DFT results

When ReIrPt (space group Pnma) is calculated with r²SCAN+rVV10, the bulk modulus is 346 GPa.
We ran r²SCAN+rVV10 on Y<sub>2</sub>Zr<sub>4</sub>C<sub>5</sub>F<sub>2</sub> (space group R-3m) and found that its bulk modulus is 144 GPa.
When In<sub>4</sub>Nb<sub>3</sub>O<sub>6</sub> (space group P-6m2) is calculated with r²SCAN+rVV10, the bulk modulus is 122 GPa.
We ran r2SCAN on LuBi<sub>3</sub>O<sub>6</sub> (space group R-3) and found that its bulk modulus is 60 GPa.
When Ra4Bi3 (space group I-43d) is calculated with r²SCAN+rVV10, the bulk modulus is 26 GPa.
When CuMgAsO<sub>4</sub> (space group Cmcm) is calculated with r2SCAN, the bulk modulus is 125 GPa.
When PtAuSe<sub>4</sub> (space group P2/m) is calculated with r²SCAN+D4, the bulk modulus is 41 GPa.
When NaIn2Ga (space group Pnma) is calculated with r²SCAN+rVV10, the bulk modulus is 39 GPa.
When Mg<sub>2</sub>Ir<sub>2</sub>Al (space group I4/mmm) is calculated with r2SCAN, the bulk modulus is 108 GPa.
We ran r2SCAN on SrNd<sub>2</sub>Os<sub>3</sub>Si<sub>9</sub> (space group Cm) and found that its bulk modulus is 120 GPa.
We ran PBEsol on Hf<sub>3</sub>Zr<sub>2</sub>TiC<sub>4</sub>N<sub>2</sub> (space group P2<sub>1</sub>/m) and found that its bulk modulus is 254 GPa.
When CsReO<sub>4</sub> (space group Pbcn) is calculated with r²SCAN+rVV10, the bulk modulus is 16 GPa.